Calculated properties

crystal; symmetry; system; method; remark; result
Nb2SeS; Pmm2; 1 + 1 superlattice; r²SCAN; -; volume per atom 17 Å³ per atom
HgGeSb2; I-42d, tetragonal; -; TPSS; doubtful: it includes the strain energy of another functional's geometry; E_form 0.1 eV per atom